Calculated properties

Calculations on NiW (P4/mmm) with DFT (PBEsol) yield an average DOS within approximately ±0.2 eV of the Fermi level of 0.916 states/eV per atom.